{"formula": "Fe-Cu compound Fe₃Cu₄", "sg": "R3, #146", "case": "+4.5% biaxial strain in the (10-10) plane", "xc": "HSE12", "remark": "doubtful: the cells may be in different spin or electronic states, so their differences needn't come from the stated change", "net magnetic moment μ [μB per atom]": 1.4}
{"formula": "C14H10N2", "sg": "P21/c", "case": "at 2 GPa", "xc": "r²SCAN+D4", "calculated bandgap [eV]": 2.6}
{"formula": "lanthanum zinc nickel oxide (La₄ZnNi₃O₁₀)", "sg": "P1̄, #2", "xc": "PBEsol", "net magnetic moment μ [μB per atom]": 0.1}
{"formula": "Zr-Os-Co-Ga compound ZrOsCoGa", "sg": "F4̄3m, #216", "xc": "optPBE-vdW", "density of electronic states g(E) within roughly 0.2 eV on either side of the Fermi level [states/eV per atom]": 0.284, "average electron speed at the Fermi level [10⁵ m/s]": 2.388, "arithmetic mean of the Voigt and Reuss shear moduli [GPa]": 76.41, "Young's modulus (Voigt–Reuss–Hill average) [GPa]": 201.8, "C11 [GPa]": 276.8, "C12 [GPa]": 142.6}
{"formula": "titanium molybdenum niobium telluride (TiMo₂NbTe₈)", "sg": "Pmm2, #25", "xc": "r²SCAN+rVV10", "density of electronic states g(E) within roughly 0.4 eV on either side of the Fermi level [states/eV per atom]": 0.588}
{"formula": "monoclinic Ba₂BiTaO₆", "case": "-1.5% biaxial strain in the (010) plane", "xc": "HLE16", "remark": "doubtful", "average electron effective mass [m₀]": 0.62}
{"formula": "CaAgCl4", "sg": "I4/mcm", "xc": "SevenNet-l3i5 (machine-learned potential)", "min. optical phonon freq. at Γ (imag. as negative) [cm^-1]": 46.35}
{"formula": "CH₄", "sg": "I4̄3m, #217", "case": "at 1.5 GPa", "xc": "TASK", "calculated smallest direct gap [eV]": 11.42}